Simulation summary

| Formula | Space group | Case | observed | Theory | Remark | Result |
|---|---|---|---|---|---|---|
| Ga2Al5PAs6 | Cm | neutral P-on-Ga antisite (next to 3 As and 1 P), 28-atom cell | - | HSE06 | - | average nearest-neighbor outward relaxation at the defect site 0.050 angstrom; maximum host-atom displacement Δr_max 0.126 angstrom |
| CsAgTeS3 | #14 | (001) slab, 8.2 Å thin film | - | PBEsol | - | E_vac − E_CBM 2.9 eV |
| Sr2Pd2Ag | #127 | - | - | HSE06 | - | calculated E_g 0.0 eV |
| K2NaZnF6 | #87 | - | - | LDA | - | N(E) within ~0.4 eV of E_F 0.734 states/eV per atom |
| Cu2MnSiSe4 | I-42m | Sb substituting for Si, 1 in 4 | - | SOGGA | - | total magnetic moment per cell 19.02 μB; largest single-site spin moment (m_max) 4.179 μB |
| cubic perovskite KTaO3 | - | Ge replacing Ta (GeTa), site fraction 1/7 | - | MACE-MPA-0+D3(BJ) (machine-learned potential) | - | ΔE_sub 5.8 eV |
| In3BN4 | #215 | neutral vacancy on the In sublattice (VIn), 64-atom cell, μ_i = μ_i(pure element) | - | PET-OMAD-S (machine-learned potential) | - | formation enthalpy 5.1 eV |
| SrNiCuZn | R3m | Li substituting for Zn, 1 in 8 | - | PBEsol+DMFT | - | largest lasting magnetic moment of any d shell in the paramagnetic regime 0.062 μB; highest instantaneous on-site magnetic moment of the d electrons 0.885 μB |
| alpha-PbO2-type SnO2 | #60 | (110) slab, 3.7 Å thin film | SnO2 (P42/mnm): electron affinity 5 eV | r2SCAN+D3(BJ)-ATM | - | E_vac − E_CBM 5.7 eV |
| RhAl8 | #139 | - | - | PBEsol | - | volume per atom 15 Å³ per atom |
| Ag4Zn2TiGeSe8 | #5 | - | - | HSE06 | - | calculated E_g 1.8 eV |
| 6H-ZnS | - | Ni replacing Zn (NiZn) (site 2 of 3), site fraction 1/18 | undoped ZnS (6H, P63mc): band gap 3.84 eV | HSE06 | doubtful: the k-mesh, or the interpolation on it, may be too coarse | calculated widest DOS gap near the Fermi level E_F 0.740 eV; calculated highest occupied to lowest unoccupied eigenvalue gap 0.684 eV |